Compound; Symmetry; Case; Functional; Remark; Result
BrMnSbSe2; Pnma; -; DFT (r2SCAN); not the ground state; magnetic moment per atom 1.00 μB per atom
GeRu2SiZr; I4mm; -; DFT (PBEsol); -; atomic volume 15.8 Å^3/atom
Fe6Ge2Si; P-62m; -; WC; -; magnetic moment per atom 1.34 μB per atom
barium thorium antimonide (BaThSb2); R-3m; (11-20) face, slab thickness = 9.2 Å; hybrid DFT (HSE06); -; theoretical energy gap 0.88 eV
ordered Ti3Te0.5Se0.5; Pm-3; -; PET-OMat-S (machine-learned potential); -; formation energy from the elements -0.37 eV per atom
MnCo2Sn intermetallic; Fm-3m; -; DFT (PBEsol); doubtful: the average over energy may be far from the value at the Fermi level itself, and can even change the other way; spin polarization ratio near the Fermi energy 48.94 %
BaMg6Ag2; P4/mmm; In substituting for Mg (site 2 of 3), 2.08% In; r2SCAN-L; -; D(E) averaged from about 0.4 eV below to about 0.4 eV above E_F 0.493 states/eV per atom
ruthenium rhodium telluride (RuRhTe4); P21/c; -; DFT (r2SCAN); -; D(E) averaged from about 0.4 eV below to about 0.4 eV above E_F 0.518 states/eV per atom
AlGa5In2S4Te4; Cm; -; r2SCAN+D3(BJ); doubtful: the gap is so narrow that the bands may be inverted; electron effective mass m* 0.24 m_0
Pd2Au5Zn; Pbam; -; PET-OMat-S (machine-learned potential); -; bulk modulus B 138 GPa
MoWNi8; P2/m; -; DFT (PBEsol); -; "ΔH_mix relative to MoNi4 (R-3m) and WNi4 (R-3m) 0.018 meV/atom; ν (Hill average) 0.378; isotropic aggregate V_P 5.381 km s⁻¹; speed of sound (shear waves, polycrystal) 2.385 km s⁻¹; Debye temperature derived from elastic moduli 353.5 K"
Ca2Mg3Ir intermetallic; P63/mmc; -; DFT (PBEsol); -; "D(E) averaged from about 0.4 eV below to about 0.4 eV above E_F 0.593 states/eV per atom; Hill-averaged shear modulus G_H 23.45 GPa; Young's modulus (Voigt–Reuss–Hill average) 60.96 GPa; stiffness matrix element C11 71.51 GPa; stiffness matrix element C12 35.63 GPa; stiffness matrix element C13 36.79 GPa"
scandium bismuth sulfide (ScBi3S6); R-3; I substituting for S (I_S) (site 1 of 2), 4.17% I substitution; DFT (PBEsol); -; "lattice parameter a 11.43 Å; unit-cell parameter c 13.81 Å; average distance from the impurity site to the 4 nearest atoms 3.188 Å; per-atom volume change ΔV/V_0 1.295 %"
ordered K0.4Li0.6I; C2/m; neutral K vacancy (V_K), simulation box of 30 atoms; hybrid DFT (HSE06); -; "theoretical width of the largest electronic gap close to E_F 4.921 eV; theoretical electronic gap between occupied and empty levels 0.000 eV"
LaIrZn intermetallic; -; slab cut parallel to the (11-20) plane, film thickness ~11 Å; hybrid DFT (HSE06); -; theoretical energy gap 0.00 eV
copper gallium aluminum oxide (Cu2GaAlO4); Pmma; neutral F at an interstitial site (F_i), supercell size: 32 atoms, reference: pure elements; SCAN+rVV10; doubtful: it includes the strain energy of another functional's geometry; formation energy -2.03 eV